When solid Hf(C5H4SiMe3)(C7H7) (C5H4SiMe3 has SMILES C[Si](C)(C)c1cc[cH-]c1, C7H7 has SMILES C1=CC=C[CH-]C=C1) (molecular crystal, space group P21/c, Z = 4 in the primitive cell, hypothetical structure based on the Zr analogue) is calculated with rev-vdW-DF2, the average hafnium–carbon bond length is 2.376 angstrom, the intermolecular d_min(C···H) is 2.58 angstrom, the shortest intermolecular H···H distance is 2.21 angstrom and the shortest intermolecular C···C distance is 3.48 angstrom.